DFT results

| Crystal | Theory | Remark | k_min(300 K) in the Cahill-Pohl model [W m-1 K-1] | Cahill-Pohl lower limit to the thermal conductivity at high T [W m-1 K-1] | Longitudinal elastic wave speed [km s⁻¹] | Shear sound velocity [km s⁻¹] |
|---|---|---|---|---|---|---|
| non-crystalline 76.5HfO2–16.7Al2O3–6.8La2O3 (mol%) | r2SCAN+rVV10 | a learned potential made the glass | 0.95 | 1.1 | 5.00 | 2.66 |
| non-crystalline 26.7In2O3–53.3ZnO–6.7Ga2O3–13.3SnO2 (mol%) | r2SCAN+rVV10 | a learned potential made the glass | 0.94 | 1.1 | 5.14 | 2.57 |